calcium and silicon co-doped GaN, hexagonal BN-like polymorph with planarity enforced, 8.33% and 8.33% of cation sites respectively, epitaxially strained to the (0001) plane of the wurtzite phase at +2% biaxial strain, single Ga40Ca4Si4N48 SQS | r2SCAN+rVV10 (remark: not checked against measurements) | film energy relative to the wurtzite-type film 447.4 meV per formula unit
Au segregant at the Σ3 (111)[1-10] STGB in bcc Mo, area per solute atom of 0.69 nm² | r²SCAN (remark: not checked against measurements) | E_seg^FS (substitutional site in bulk Mo → most stable site on either fracture surface, negative = bound) -2.16 eV
β-Si3N4(0001) surface with 6.0 F and 6.0 NH per nm², C atom (bonded to 3 H and C; 1.6 Å above the adsorbate-free surface's top heavy atom) of intact adsorbed AlEt3, adsorbed at a surface density of 0.67 × 10¹⁴ per cm² | r2SCAN ΔSCF on r2SCAN+rVV10 geometries (remark: not checked against measurements; at best metastable, as a reacted form is lower) | C 1s core-level shift with respect to C bound to 3 H and one C in gas-phase triethylaluminum -0.98 eV | carbon 1s initial-state core-level shift relative to C bonded to 3 H and C in gaseous AlEt3 0.10 eV | core-hole screening (final-state) term of the C 1s shift relative to C bonded to 3 H and C in gaseous triethylaluminium -1.08 eV
MgO(111) after fluorination, with 13.1 bridging F/nm², plus 6.6 HF/nm² adsorbed, 0.92 nm² surface cell | r2SCAN+rVV10 (remark: a rebuilt layer, which a real surface needn't reach; from a provisional projection) | mean ICOHP per F-Mg bond, added F with 2 Mg neighbors -1.46 eV | mean ICOBI per F–Mg bond, added F with 2 Mg neighbors 0.13
amorphous In-Ga oxide (In:Ga = 1:5), O atom (neighbours Ga at 1.82 Å (which has 4 O), Ga at 1.89 Å (4 O), Ga at 2.12 Å (5 O); 2.59 Å from the defect) at an O vacancy (charge 0; the missing O was bonded to 3 Ga; nearest metals Ga at 1.4 Å, Ga at 1.7 Å, Ga at 2.1 Å, Ga at 3.1 Å and Ga at 3.6 Å), 1 eV broadening, energy scale calibrated to ZnO's measured peak | r2SCAN with half a core hole (remark: such values missed their lab check; a learned potential made the glass) | O K-edge onset energy (σ = 0.25 Mb) 531.11 eV | absorption-weighted mean photon energy ⟨E⟩ at the O K edge from 528 to 548 eV 539.31 eV | X-ray absorption peak energy Ep (O K edge, 1st of 3 peaks) 531.7 eV | energy of the 2nd of 3 peaks in the O K-edge XANES 534.9 eV | energy position of peak 3 of 3 in the O K-edge absorption spectrum 541.9 eV
interstitial H in amorphous In-Ti oxide (In:Ti = 5:1), 155-atom sample no. 1 | r²SCAN (remark: a learned potential made the glass; not checked against measurements; the RPA puts such levels lower in energy) | (+1/-1) transition level below the conduction band minimum (most stable site for each charge state, hydride only for charge -1) -1.00 eV | energy of the conduction band minimum relative to the (+1/-1) transition level, between each charge state's most favourable site -0.53 eV
amorphous InGaZnO_x (In/Ga/Zn molar ratio 1/1/2), O atom (bonded to 2 In, 1 Ga and 1 Zn; 2.84 Å from the defect) at an O vacancy holding one H (charge +1; as H on metal; the missing O was bonded to 1 Ga and 3 Zn; nearest metals Zn at 1.8 Å, Zn at 1.8 Å, Zn at 2.2 Å, Ga at 2.7 Å and Zn at 3.3 Å) | LAK on r2SCAN geometries (remark: such values missed their lab check; a learned potential made the glass) | ¹⁷O C_Q -3.18 MHz
cubic O3SrTi [Pm-3m, #221], Gd substitutional on Ti | r²SCAN | Bader charge of the Gd atom in charge state +1 2.13 e | Bader charge of the Gd atom in charge state -1 2.11 e
cleavage of the Zr–O bond of the zirconium silicate cluster model Zr(OSiH3)2(OH)-OSiH3 by HF2⁻ in water, 3 additional explicit H₂O, etchant at 1 mol L⁻¹, path starting with binding of the new group at the metal center | r2SCAN-D4/SMD//B3LYP-D4 (remark: this method missed its lab check; includes the metal's uptake of water; the metal may hold too few waters; forms with a further bridge, which can be much lower, were left out) | ΔG(separated reactants → Int3, 25 °C) with the bond unbroken and a new metal-bound group other than H₂O -75.1 kJ mol⁻¹ | G_rel of the 4th TS (Zr–O bond-breaking step, 25 °C, separated reactants as reference) -43.9 kJ mol⁻¹ | ΔG(separated reactants → product complex) at 25 °C -72.7 kJ mol⁻¹
cubic O3Sc2 [Ia-3, #206], O vacancy next to a F substitutional on O, charge +1, atom: O with 4 Sc at 2.10 to 2.18 Å and 1 F at 2.71 Å, 2.6 Å from the defect | r²SCAN (remark: leaves out electrons in basins with no nucleus) | ground-state q_Bader(O) -1.41 e | change in O Bader charge relative to the perfect crystal -0.03 e
rhombohedral LiNbO3 (10-10) [R3c, #161], LiNbO3-structured 13.3 Å slab with O at both surfaces, split between planes 1.13 Å apart, relaxed in a 1×1 cell | r²SCAN (remark: a lower magnetic state may have been missed; a lower structure may be missing; may depend on the slab's thickness; may be a surface state) | ionization potential, lower of its 2 distinct values 7.53 eV | ionisation potential, upper of its 2 distinct values 8.15 eV
bare NiO(100), reaction Ni(tfac)2* + 2 H* (on O) → Ni vacancy holding 2 H + Ni(tfac)2(g) (tfac = trifluoroacetylacetonate) at a top Ni atom (originally bonded to 5 O), 1.38 nm² cell | rev-vdW-DF2//r2SCAN+rVV10 (remark: not checked against measurements; another spin state is close in energy; crowded by its periodic images) | energy cost of releasing the etch product from the surface into the gas phase 1.75 eV
In2O3 with an amorphous structure, In atom (bonded to 5 O; to 4 O without the defect; 3.61 Å from the defect) at interstitial H (charge -1; as a hydroxyl; nearest metals In at 2.6 Å, In at 2.7 Å, In at 2.8 Å, In at 3.5 Å and In at 3.6 Å) | r²SCAN (remark: such values missed their lab check, which had only other elements; a learned potential made the glass; the structure isn't a minimum in HSE06; it may ionize in a larger cell; metals trap two of the electrons, and in HSE06 such forms are almost never as stable as charge +1; includes a lasting rearrangement of the glass) | ¹¹⁵In quadrupolar coupling constant C_Q -203 MHz | electric-field-gradient (EFG) asymmetry η 0.85
single-layer α-In2Se3-structured Ga2SeTe2 with atomic planes Se/Ga/Te/Ga/Te from the bottom up, optimized from a polar initial structure, lower metal tetrahedrally and upper metal octahedrally coordinated | r2SCAN+rVV10 (remark: not checked against measurements; rough, as the gap is nearly or fully closed; the polar form is unstable; another form is lower than the polar one) | thickness measured from the bottom atomic plane to the top atomic plane 6.76 Å | height of the middle anion above the metals' mean 0.408 Å | vertical 2D polarization (up is positive) -5.17 pC/m | out-of-plane electrostatic potential difference Δφ, vacuum above minus below -0.584 V
Ti(NMe2)4 adsorbed on Ge(100)-(2×1), with one OH and one H on each dimer, and every OH on the same side of the row, coverage 0.78 per nm², reacted: split into TiC6H19N3O (with OH from the surface, unbound) and C2H6N (on Ge), 1 Ti-N bond opened | rev-vdW-DF2//r2SCAN+rVV10 (remark: not checked against measurements; other products may be lower) | E_ads for reactive adsorption from the gas phase (negative if exothermic) -1.24 eV
interstitial H in amorphous In-Si-Zn oxide (In:Si:Zn = 3:1:2), 145-atom sample no. 3, Fermi level at the conduction band minimum, against ½H2 | r²SCAN (remark: a learned potential made the glass; not checked against measurements; the trap may ionise in a larger cell) | formation energy E_f at the most favorable site for OH with two neighboring trapped electrons at charge -1 -0.07 eV
SiClCH3 adsorbed on Si/Ti-terminated C54-TiSi2(131) (axes a < b < c) | r2SCAN+rVV10//rev-vdW-DF2 (remark: the same calculation in rev-vdW-DF2 missed its lab check) | formation energy relative to CH4(g), SiH4(g), HCl(g) and H2(g) -1.80 eV
SiHCl3(ads) on (Co,Si)-terminated CoSi(100) with preadsorbed Co (20.5 nm⁻²), surface cell area 1.17 nm² | RPBE//rev-vdW-DF2 (remark: the same calculation in rev-vdW-DF2 missed its lab check on clean surfaces; it may split as it lands; a pose with a barely broken bond is lower; an adsorbed state may be short-lived; it binds differently on the clean surface) | shift in adsorption energy vs. the clean surface (positive if weaker) 0.34 eV
gaseous SiPh(OMe), name: methoxo(phenyl)silicon | binary-encounter-Bethe (BEB) theory on G0W0 levels//ωB97X-D3(BJ) (remark: this method missed its lab check) | maximum total EI cross section 22.5 Å²
clean (100) surface of TiN, reaction TiCl4 → TiCl3* + Cl* (dissociative adsorption), 1.16 nm² surface cell | r2SCAN+rVV10 (remark: not checked against measurements; a structure isn't fully relaxed) | ΔE_rxn from the separated reactants to the product -3.33 eV
gaseous BMe(OH2), name: aqua(methyl)boron | binary-encounter-Bethe (BEB) theory on G0W0 levels//ωB97X-D3(BJ) (remark: not checked against measurements) | k_ion (Maxwellian electrons, kBT = 2 eV) 2.3e-16 m³/s | k_ion (Maxwellian electrons, kBT = 3 eV) 1.7e-15 m³/s | k_ion (Maxwellian electrons, kBT = 5 eV) 1.1e-14 m³/s | k_ion (Maxwellian electrons, kBT = 10 eV) 5.5e-14 m³/s
H at an interstitial site in amorphous In-Y oxide (In:Y = 5:1 at. ratio), site-averaged | HSE06 (relaxed in HSE06) (remark: a learned potential made the glass; not checked against measurements; only 4 of 12 sites gave a value; a larger cell would probably lower r2SCAN's barrier at some sites) | minimum barrier for a single hop converting M–H to hydroxyl, q = -1 1.04 eV
I adsorbed on the Rh(111) surface with 1.9 preadsorbed EtCp ligands per nm², surface cell area 1.57 nm² | rev-vdW-DF2 | net atoms-in-molecules (AIM) charge of the adsorbate -0.13 e | work function shift upon adsorption 0.03 eV | ω_max of the adsorbate (harmonic) 116 cm-1
amorphous La2Si2O7, reaction La-O + NH3 → La-NH2 + H-O of one molecule with one La-O bond, lowest found in a search over such bonds | PBE0-D3(BJ) on r2SCAN+rVV10 geometries (remark: the same calculation in r2SCAN+rVV10 missed its lab check on reaction energies; a learned potential made the glass; the search is unsure in glasses with a metal; the attacked bond doesn't fully break) | reaction energy relative to the gas-phase molecule and the pristine glass (negative = exothermic) -0.46 eV